hydroxylated w-ZnO(10-10), 3.0 OH_t + 3.0 OH_b + 3.0 H2O per nm², surface O atom (bonded to H and Zn, and to Zn of the adsorbate; accepting an H bond from O; 0.1 Å above the adsorbate-free surface's top heavy atom) beside the adsorbed product of the step O-H* + ZnEt2 → O-ZnEt* + C2H6, surface coverage 0.75 nm⁻²; HSE06 ΔSCF on r²SCAN+rVV10 geometries (remark: its lab check passed, but had no case like this; the product may have lower forms); O 1s core-level binding energy (CLBE, from the surface's pre-adsorption vacuum level, aligned to one measured peak) 536.93 eV; binding energy offset of the oxygen 1s photoemission peak from the substrate's own peak 1.98 eV
amorphous HfO2 bearing 6.7 OH groups per square nanometer, surface O atom (bonded to H and Hf, and to Si of the adsorbate; 0.1 Å below the adsorbate-free surface's top heavy atom; one of 2 alike) beside intact adsorbed SiI4, surface coverage 0.84 nm⁻²; HSE06 ΔSCF on r²SCAN+rVV10 geometries (remark: its lab check passed, but had no case like this; one small patch, and a learned potential made the glass; at best metastable, as a reacted form is lower); O 1s core-level binding energy (CLBE, from the surface's pre-adsorption vacuum level, aligned to one measured peak) 536.91 eV; binding energy offset of the oxygen 1s photoemission peak from the substrate's own peak 2.57 eV
bare hexagonal La2O3(0001), surface O atom (bonded to 4 La; 1.1 Å below the adsorbate-free surface's top heavy atom) beside reacted SiH2I2 (split into H2ISi (on La and O) and I (on La)), coverage 0.83 per nm²; r²SCAN ΔSCF on r²SCAN+rVV10 geometries (remark: its lab check passed, but had no case like this; other products may be lower; a little less sure, as it converged slowly); O 1s core-level binding energy (CLBE, from the surface's pre-adsorption vacuum level, aligned to one measured peak) 532.81 eV
silylated SiO2 (α-cristobalite, (101) face) with 2.4 –OSi(CH₃)₃ and 2.4 residual OH per nm², O atom (in C5H5F3O2; bonded to C, and to Si of the surface; accepting an H bond from O) of reacted trifluoroacetylacetone (enol) (turned into C6H8F3O2 (with CH3 from the slab, on Si)), surface coverage 0.61 nm⁻²; r²SCAN ΔSCF on r²SCAN+rVV10 geometries (remark: its lab check passed, but had no case like this; one of several forms of this termination; other products may be lower); O 1s core-level binding energy (CLBE, from the surface's pre-adsorption vacuum level, aligned to one measured peak) 537.02 eV; binding energy offset of the oxygen 1s photoemission peak from the substrate's own peak -0.25 eV; O 1s initial-state shift vs. the substrate line 0.08 eV; screening component of the substrate-referenced oxygen 1s binding-energy shift -0.33 eV
(0001)-oriented α-Al2O3 with its surface hydroxylated to 15.3 bridging OH per nm², surface O atom (bonded to 2 Al, and to Al of the adsorbate; level with the adsorbate-free surface's top heavy atom) beside the adsorbed product of the step O-AlMeCl* + O3 → O-AlCl(CH2-OOOH)* (earlier: AlMe2Cl monomer binds at O-H and loses Me as CH4), surface coverage 0.73 nm⁻²; PBEsol ΔSCF on r²SCAN+rVV10 geometries (remark: its lab check passed, but had no case like this; the product may have lower forms); O 1s core-level binding energy (CLBE, from the surface's pre-adsorption vacuum level, aligned to one measured peak) 534.10 eV; binding energy offset of the oxygen 1s photoemission peak from the substrate's own peak -0.24 eV
clean anatase-TiO2(101) slab, O atom (bonded to C, and to Ti of the surface; accepting an H bond from O) of intact adsorbed hexafluoroacetylacetone (enol), surface coverage 0.86 nm⁻²; HSE06 ΔSCF on r²SCAN+rVV10 geometries (remark: its lab check passed, but had no case like this; at best metastable, as a reacted form is lower); O 1s core-level binding energy (CLBE, from the surface's pre-adsorption vacuum level, aligned to one measured peak) 536.91 eV; binding energy offset of the oxygen 1s photoemission peak from the substrate's own peak 1.26 eV